First-principles data

Task: estimate the GGA-PBEsol result for monoclinic InTiRh2 (C2/m).
Answer: net moment 0.00 μB/atom

Task: estimate the LDA result for rhombohedral Nb2HfC2 (R-3m).
Answer: net moment 0.00 μB/atom

Q: What does r²SCAN give for cubic Co2FeMn (Fm-3m)?
A: The spin polarisation of the current, negative for the minority spin is 71 %, the lowest plasma frequency of any direction is 3.20 eV, the highest plasma frequency of any direction is 3.20 eV, the resistivity times mean free path is 18.5 10⁻¹⁶ Ω m², the resistivity times mean free path, along the best axis is 18.5 10⁻¹⁶ Ω m² and the resistivity times mean free path, along the worst axis is 18.5 10⁻¹⁶ Ω m².

Task: estimate the r²SCAN result for a neutral Ga vacancy in La3Ga3V2O12 (Ia-3d).
Answer: change of the net moment by a vacancy 0.99 μB

Q: What does r²SCAN give for rhombohedral LaBO3 (R-3c)?
A: The bulk modulus is 122 GPa.

Task: estimate the r²SCAN result for Ba2Sc2O5 (Pbam).
Answer: volume 15.6 Å³/atom

Task: estimate the HSEsol result for orthorhombic MgSi2B12 (Pbam).
Answer: energy of formation -0.10 eV/atom

Task: estimate the r²SCAN+rVV10 result for a neutral Te vacancy in Ir2TeS3 (Pnma) (Te-rich).
Answer: defect formation energy 2.58 eV